TiNiGa (#189), (10-10) in-plane biaxial strain of +1%, no out-of-plane cell relaxation by r2SCAN+SOC → near-Fermi-level density of states (DOS, window half-width ≈ 0.2 eV) 0.562 states/eV per atom, energy difference ΔE with respect to the unstrained lattice 3.057 meV per atom, mean in-plane stress (negative in compression) 3.489 GPa
ZrV<sub>2</sub>S<sub>2</sub>Se<sub>4</sub> (#12) by rVV10 → near-Fermi-level density of states (DOS, window half-width ≈ 0.2 eV) 0.514 states/eV per atom, spin polarization around the Fermi energy 67.19 %, largest single-site spin moment (m<sub>max</sub>) 1.014 μB
Ga<sub>3</sub>NPAs (#156), pressurized to 5 GPa by vdW-DF-cx → near-Fermi-level density of states (DOS, window half-width ≈ 0.2 eV) 0.082 states/eV per atom
fcc copper by DFT (LDA) → near-Fermi-level density of states (DOS, window half-width ≈ 0.2 eV) 0.286 states/eV per atom, ⟨v<sub>F</sub>⟩ 11.21 10⁵ m/s, Drude plasma energy ħω_p averaged over directions 9.331 eV, (ρλ)_avg over directions 6.366 10⁻¹⁶ Ω m²; vs lab value: plasma energy 9.3 eV (optical constants)
LiMgIrSn (#216) by DFT (LDA) → near-Fermi-level density of states (DOS, window half-width ≈ 0.2 eV) 0.400 states/eV per atom, ⟨v<sub>F</sub>⟩ 7.829 10⁵ m/s, G<sub>H</sub> 51.94 GPa, Young's modulus (Voigt–Reuss–Hill average) 136.1 GPa, stiffness matrix element C11 152.4 GPa, stiffness matrix element C12 103.0 GPa
YScCu<sub>2</sub>Ge<sub>2</sub> (#156) by DFT-PBEsol → near-Fermi-level density of states (DOS, window half-width ≈ 0.2 eV) 0.208 states/eV per atom, G<sub>H</sub> 71.64 GPa, Young's modulus (Voigt–Reuss–Hill average) 175.5 GPa, stiffness matrix element C11 221.5 GPa, stiffness matrix element C12 77.28 GPa, stiffness matrix element C13 59.47 GPa
Cr2AlB (P63/mmc) by mBEEF → near-Fermi-level density of states (DOS, window half-width ≈ 0.2 eV) 0.696 states/eV per atom
TaNi<sub>2</sub>In (#225) by DFT (LDA) → near-Fermi-level density of states (DOS, window half-width ≈ 0.2 eV) 0.550 states/eV per atom, ⟨v<sub>F</sub>⟩ 3.674 10⁵ m/s
CoCu<sub>8</sub> (#139) by DFT (LDA) → near-Fermi-level density of states (DOS, window half-width ≈ 0.2 eV) 0.730 states/eV per atom, spin polarization around the Fermi energy -53.54 %, largest single-site spin moment (m<sub>max</sub>) 0.959 μB
La3CAs (Pm-3m), on the lattice of La3CSb by HISS+SOC → near-Fermi-level density of states (DOS, window half-width ≈ 0.2 eV) 0.584 states/eV per atom
Sc<sub>3</sub>NiAu<sub>2</sub> (#123) by optB88-vdW → near-Fermi-level density of states (DOS, window half-width ≈ 0.2 eV) 0.809 states/eV per atom
ZrTiAu (#74) by HISS → near-Fermi-level density of states (DOS, window half-width ≈ 0.2 eV) 0.919 states/eV per atom